Computed values

HfZrO4 (space group P-1, triclinic), point defect Co_Hf, an ordered alloy by r2SCAN meta-GGA => unpaired electrons (charge +1) 2, unpaired electrons (charge -1) 4, unpaired electrons (charge -2) 3, unpaired electrons (charge -3) 2, local moment on the Co atom (charge +1, in its PAW sphere) 1.30 μB, local moment on the Co atom (charge -1, in its PAW sphere) 3.02 μB
Hf-site Ga near the a-HfO2/a-InGaZn4O7 interface, 6.0 Å into the amorphous HfO2 from interface 2, at a site bonded to 6 O by HSE06 hybrid DFT (remark: one site in one model; involves a charge at which the stack's own anions bond to each other; a charge may be bound only by the small cell; this method missed its lab check) => effective correlation energy U (charge +1) 2.14 eV, effective correlation energy U (charge 0) -0.90 eV
a free-standing (100) film of 3 cation layers cut from tetragonal (P42/nmc) HfO2, indexed on a 3.6 × 3.6 × 5.2 Å cell, bare by r2SCAN+rVV10 (remark: not checked against measurements; the film left that phase as it relaxed, and what it became depends on the search) => magnitude of the difference between its faces' vacuum levels 0.51 eV
transition state of the gas-phase abstraction Cu(Me-amd) + NH2 → Cu(CH3NC(CH3)NCH2) + NH3, doublet path; Me-amd: N,N'-dimethylacetamidinate by ωB97X-D3(BJ) => magnitude of the imaginary frequency 470 cm-1, Cu-N distance (additional bond between the two reactants) 1.87 Å, Cu-N Mayer bond order (additional bond between the two reactants) 0.68, total Hirshfeld charge on the first reactant's atoms 0.20 e, net spin population on the first reactant's atoms 0.79